Computed values

Q: What does r2SCAN+rVV10 give for RbO(011) (Immm) with a scandium niobate (11$\bar{1}$) (P2/c) overlayer?
A: The work of separation is 0.340 J/m², the shortest distance across is 2.84 Å and the interface dipole is 1.86 eV.

Task: estimate the r2SCAN+rVV10 result for molybdenum disilicide (001) (I4/mmm) with an iridium(111) (Fm$\bar{3}$m) overlayer.
Answer: work of separation 4.84 J/m², shortest distance across 2.34 Å and contact potential 1.04 eV

Task: estimate the r2SCAN+rVV10 with HSE06 band edges result for a lead metaantimonate (11$\bar{2}$0) (P$\bar{3}$1m)/copper gallium sulfide (103) (I$\bar{4}$2d) stack.
Answer: valence offset (film less substrate) -2.02 eV and conduction offset (film less substrate) -0.994 eV

Task: estimate the r2SCAN+rVV10 with HSE06 band edges result for a Mo$_{0.25}$W$_{0.75}$Te$_2$/tin diselenide heterobilayer (remark: unreliable, as it has next to no gap).
Answer: electron barrier from the lower sheet into the upper 1.08 eV